Computed values

Compound	Space group	Case	Functional	Remark	Result
cleavage of the PO–O bond in gas-phase PO$_2$	-	-	B2GP-PLYP-D3(BJ)//ωB97X-D3(BJ)	not checked against measurements	bond dissociation energy D_0 5.11 eV
β-gallium(III) oxide	C2/m	zinc interstitial	r²SCAN	-	shortest Zn–O bond length, q = +2 1.83 Å
dissociation of adsorbed AlH(CH$_3$)$_2$Cl into Al(CH$_3$)$_2$Cl* and H* on Al-terminated θ-CuAl$_2$(001)	-	-	harmonic transition-state theory on optB88-vdW//rev-vdW-DF2	the same calculation in rev-vdW-DF2 missed its lab check on barriers; an adsorbate has partly split	base-10 logarithm of the forward reaction rate constant in s⁻¹ at 200 °C 8.3; base-10 logarithm of the forward reaction rate constant in s⁻¹ at 300 °C 9.1; base-10 logarithm of the forward reaction rate constant in s⁻¹ at 400 °C 9.7
polar orthorhombic (Pca21) HfO2 with In on 6.25% of the cation sites and compensating vacancies on 1.56% of the O sites	-	stress-free, one quasi-random Hf30In2O63 cell, lowest unconstrained path found for polarization reversal in 32 formula units	HSE06 on r2SCAN+rVV10 geometries	-	computed band gap E$_g$ (at the transition state) 5.35 eV
OH-terminated amorphous InGaZnO$_4$ (6.9 OH nm⁻²)	-	C atom (bonded to 2 H and C, and to O of the surface) of intact adsorbed C2H4, coverage 0.86 per nm²	r2SCAN on r2SCAN+rVV10 geometries	one small patch, and a learned potential made the glass; the surface is metastable, as it has a lower form; a bond of the surface opens	C Bader charge (ground state) 0.48 e; Bader charge of C with the core hole (hole charge included) -0.53 e; gain in QTAIM electron population of the adsorbate due to the core hole (exaggerates the charge transfer) 0.69
*CHCCHO → *CHCCH + *O over Cu(111)	-	-	r2SCAN+rVV10//rev-vdW-DF2	the same calculation in rev-vdW-DF2 missed its lab check	activation barrier relative to the adsorbed reactant 1.69 eV; transition-state energy relative to the gas-phase reactant -0.62 eV
adsorbed GaBr$_3$ on hydroxylated alpha-Al$_2$O$_3$(0001), 15.3 bridging OH/nm²	-	coverage 0.73 per nm², intact	ωB97M-V//r2SCAN+rVV10	not checked against measurements; counts from the monomer, though the vapour can be largely dimers	adsorbate binding energy E$_b$ (more negative = stronger binding) -2.01 eV
the aqueous half-reaction [MoO2F4]²⁻ + e⁻ ⇌ [MoO2F4]³⁻	-	-	r2SCAN-D4/SMD//B3LYP-D4 with no outer waters and a literature proton hydration energy	the same calculation in ωB97M-V/SMD missed its lab check; the method's mean absolute error on like measurements is 0.26 V	standard reduction potential on the SHE scale -1.58 V